| Compound | Symmetry | Theory | K0 [GPa] |
|---|---|---|---|
| Ca4Au3Sb | #139 | r2SCAN | 52 |